DFT results

## Mo2S3Se (P2_1/m, monoclinic), sheet, layer count 2
optB88-vdW results
cleavage energy: 0.4 J/m²

## tolbachite (copper dichloride), sheet, thickness 1 layer
PBE+D3(BJ) results
cleavage energy: 0.2 J/m²

## Al2SeS (P-3m1), sheet, 2 layers
PBEsol+D3 results
cleavage energy: 0.3 J/m²

## BiSbSeTe2 (P2_1/m, monoclinic), sheet, layer count 3
MACE-MPA-0+D3(BJ) (machine-learned potential) results
cleavage energy: 0.5 J/m²